Simulation summary

Within HSE06, scheelite-type barium tungstate (remark: the highest of several in any direction) is found to have a zone-center LO phonon frequency of 917 cm^-1.
tarapacaite (potassium chromate) was studied in revPBE (remark: it relaxed far from the starting structure; the highest of several in any direction), where its zone-center LO phonon frequency equals 928 cm^-1.
Within HSE06, gallium nitride (GaN) (remark: the highest of several in any direction) is found to have a zone-center LO phonon frequency of 753 cm^-1. When GaN (P63mc) is measured, the zone-centre LO phonon is 741 cm⁻¹ (E1, Raman).
thulium phosphate (TmPO4) (I41/amd) was studied in r²SCAN (remark: the highest of several in any direction), where its zone-center LO phonon frequency equals 1194 cm^-1.
gadolinium orthoferrite perovskite was studied in HSE06+D3 (remark: the highest of several in any direction), where its zone-center LO phonon frequency equals 667 cm^-1.
Within HSE06, scheelite YLF (remark: the highest of several in any direction) is found to have a zone-center LO phonon frequency of 575 cm^-1.
delafossite copper gallium oxide was studied in BLYP (remark: the highest of several in any direction), where its zone-center LO phonon frequency equals 682 cm^-1.
Within HSEsol, monoclinic CuO (C2/c) (remark: the highest of several in any direction) is found to have a zone-center LO phonon frequency of 681 cm^-1.
Within RPBE, orthorhombic antimony selenide (Pnma) (remark: it relaxed far from the starting structure; the highest of several in any direction) is found to have a zone-center LO phonon frequency of 229 cm^-1.
RbFeMo2O8 (P-3m1) was studied in r2SCAN+rVV10 (remark: the highest of several in any direction; with HSE06's ε∞), where its zone-center LO phonon frequency equals 970 cm^-1.
Within r²SCAN, perovskite KMgF3 (Pm-3m) (remark: the highest of several) is found to have a zone-center LO phonon frequency of 565 cm^-1.
tetragonal BiOBr (P4/nmm) was studied in B3LYP (remark: it relaxed far from the starting structure; the highest of several in any direction), where its zone-center LO phonon frequency equals 519 cm^-1.
Within r2SCAN+rVV10, manganese(II,III) oxide (Mn3O4) (I41/amd) (remark: the highest of several in any direction; with HSE06's ε∞) is found to have a zone-center LO phonon frequency of 711 cm^-1.
Within RPBE, spinel cadmium chromite (remark: the highest of several) is found to have a zone-center LO phonon frequency of 602 cm^-1.
rocksalt ytterbium monosulfide (Fm-3m) was studied in revTPSS (remark: the same as its TO mode, since it is a metal in this method), where its zone-center LO phonon frequency equals 245 cm^-1. Experiment gives it a zone-centre LO phonon of 272 cm⁻¹ (IR).
Within RPBE, cryolite-type potassium hexafluoroyttrate (P21/c) (remark: the highest of several in any direction) is found to have a zone-center LO phonon frequency of 422 cm^-1.
Within r2SCAN0, Li2GeO3 (Cmc21) (remark: the highest of several in any direction) is found to have a zone-center LO phonon frequency of 941 cm^-1.
Within r²SCAN, rocksalt europium selenide (Fm-3m) (remark: the same as its TO mode, since it is a metal in this method) is found to have a zone-center LO phonon frequency of 134 cm^-1. Measurements on it find a zone-centre LO phonon of 182 cm⁻¹ (face centered cubic).
Within r2SCANh, Ca(OH)2 (P-3m1) (remark: the highest of several in any direction) is found to have a zone-center LO phonon frequency of 3866 cm^-1.
Within RPBE, cesium hexafluorohafnate (Cs2HfF6) (P-3m1) (remark: the highest of several in any direction) is found to have a zone-center LO phonon frequency of 485 cm^-1.
delafossite CuInO2 (R-3m) was studied in RPBE (remark: the highest of several in any direction), where its zone-center LO phonon frequency equals 639 cm^-1.
rock-salt LaS (Fm-3m) was studied in HSE06+D3 (remark: the same as its TO mode, since it is a metal in this method), where its zone-center LO phonon frequency equals 286 cm^-1.
Within HSEsol, geikielite (magnesium titanate) (R-3) (remark: the highest of several in any direction) is found to have a zone-center LO phonon frequency of 841 cm^-1.
Within GGA-PBEsol, NaCl-type thulium monotelluride (4f electrons in the valence) (remark: the same as its TO mode, since it is a metal in this method) is found to have a zone-center LO phonon frequency of 133 cm^-1. When it is measured, the zone-centre LO phonon is 146 cm⁻¹ (IR reflectivity).